The (100) face of FrNa2P (Pmmn, #59) (5.0 Å thick film) was studied in GGA-PBEsol, where its ionisation energy equals 2.3 eV.
Within GGA-PBEsol, the (100) face of GaTaO4 (gallium orthotantalate) (I41md, #109) (9.8 Å thick film) is found to have an ionisation energy of 7.4 eV.
The (001) face of CrAsSe (P213, #198) (9.0 Å thick film) was studied in GGA-PBEsol, where its ionisation energy equals 4.8 eV.
Within r2SCAN-L, a sheet of Ga8Te3Se5 (Cm, #8) (N = 2 layers) (remark: doubtful) is found to have an ionisation energy of 5.6 eV.
The (100) face of AgHg2AlS4 (I-42m, #121) (14.4 Å thick film) was studied in DFT-LDA, where its ionisation energy equals 6.3 eV.
Within GGA-PBEsol, the (11-20) face of A-gadolinium sesquioxide (7.4 Å thick film) is found to have an ionisation energy of 4.0 eV.
A sheet of SnSe2 (stannic selenide) (R-3m, #166) (N = 5 layers) was studied in r²SCAN, where its ionisation energy equals 6.3 eV.
Within r²SCAN, the (110) face of GaAlNAs (P2221, #17) (10.7 Å thick film) is found to have an ionisation energy of 4.9 eV.
Within DFT-LDA, the (110) face of Sr3PbTe4 (P4/mmm, #123) (16.4 Å thick film) is found to have an ionisation energy of 4.7 eV.
The (010) surface of SrSnS2 (P21/m) (6.2 Å film) was studied in GGA-PBEsol, where its ionisation energy equals 4.4 eV.
Within vdW-DF3-opt1, the (100) surface of NaBeP (P4/nmm) (7.5 Å film) is found to have an ionisation energy of 3.8 eV.
The (110) surface of In2PSb (I-42d) (6.6 Å film) was studied in HISS, where its ionisation energy equals 5.4 eV.
Within DFT-LDA, the (010) face of ScIn3S6 (P21/m, #11) (5.7 Å thick film) is found to have an ionisation energy of 6.4 eV.
Within GGA-PBEsol, a sheet of BiSb3S3Te3 is found to have an ionisation energy of 5.2 eV.
The (11-20) face of BaHfAs2 (R-3m, #166) (4.0 Å thick film) was studied in mBEEF, where its ionisation energy equals 4.1 eV.
The (010) face of GaAl4P4As (Cm, #8) (5.8 Å thick film) was studied in TASK, where its ionisation energy equals 5.8 eV.
The (010) face of Ba5SnS6 (C2/m, #12) (6.6 Å thick film) was studied in GGA-PBEsol, where its ionisation energy equals 2.8 eV.
Within vdW-DF-C09, a sheet of PH4I (P4/nmm) (3 layers) is found to have an ionisation energy of 6.5 eV.
Within GGA-PBEsol, the (001) face of BaTiO3 (barium metatitanate) (C2/c, #15) (5.9 Å thick film) is found to have an ionisation energy of 5.6 eV.
The (100) face of HfGeO4 (hafnium germanate) (I41/amd, #141) (10.0 Å thick film) was studied in r2SCAN+D3(BJ)-ATM, where its ionisation energy equals 7.6 eV.
The (11-20) face of Rb4BeP2 (R-3m, #166) (14.4 Å thick film) was studied in r²SCAN, where its ionisation energy equals 2.5 eV.
The (100) face of Mg2Zn3SSe4 (Imm2, #44) (8.0 Å thick film) was studied in HSE, where its ionisation energy equals 6.5 eV.
The (100) face of BaMg2As2 (I4/mmm, #139) (4.3 Å thick film) was studied in TASK, where its ionisation energy equals 3.6 eV.
The (100) face of BaZrWN4 (P21/m, #11) (10.9 Å thick film) was studied in r2SCAN+SOC, where its ionisation energy equals 4.9 eV.